Computed values

Crystal; Case; Method; Remark; Stable charge with the Fermi level at the VBM of amorphous Si3N4 [e]; Stable charge with the Fermi level at the CBM of amorphous Si3N4 [e]
Si interstitial near the SiO₂/Si₃N₄ interface; 6.6 Å into the amorphous Si3N4 from interface 2, bonded to 4 N at charge +4, bonded to 1 H + 2 N + 1 Si at charge -2; DFT-HSE06; "one site in one model; shallow levels aren't counted; includes a wider rearrangement of the stack; the defect moves or rebonds away from this site"; 4; -2